Compound, Case, Theory, Remark, Stable charge state at the VBM of Si₀.₇₅Ge₀.₂₅ [e], Lowest-energy charge state with the Fermi level at the Si₀.₇₅Ge₀.₂₅ CBM [e]
interstitial H at the interface between SiO₂ and Si₀.₇₅Ge₀.₂₅(001) strained to the Si lattice, "0.4 Å from interface 1 in a-SiO₂, bonded to 1 Si for q = +1 and to 1 Si for q = -1", r²SCAN, one site in one model; shallow levels aren't counted; includes a wider rearrangement of the stack, 1, -1
interstitial H near the interface of pseudomorphic Si₀.₇₅Ge₀.₂₅ on Si(001), "Si₀.₇₅Ge₀.₂₅, 8.3 Å from interface 1, bonding to Si: 2 at charge +1, 1 at charge -1", HSE, one site in one model; shallow levels aren't counted, 1, -1
O vacancy with added F near the interface of HfO2/SiO2 on Si0.75Ge0.25(001) strained to Si, "0.1 Å inside the amorphous SiO₂ layer, measured from interface 1 with the upper (001) face of Si₀.₇₅Ge₀.₂₅", HISS, one site in one model; shallow levels aren't counted, 1, -1